In experiments on CdSnAs2 (I-42d), the Young's modulus is 75 GPa and the transverse speed of sound is 2.06 km/s. At the revPBE level, CdSnAs2 (P-4m2) shows an arithmetic mean of the Voigt and Reuss shear moduli of 21.25 GPa, an E_Hill of 55.41 GPa, a relative total energy (I-42d phase taken as zero) of 27.62 meV/atom, a Poisson's ratio (Voigt–Reuss–Hill average) of 0.304, an aggregate compressional wave velocity V_P of 3.822 km/s and a v_t (polycrystal) of 2.029 km/s.

According to Stillinger-Weber (force field), ordered Zn0.25Cd0.75S (P-43m) (ordered, space group P-43m) has a cell volume per atom of 23.5 Å³ per atom.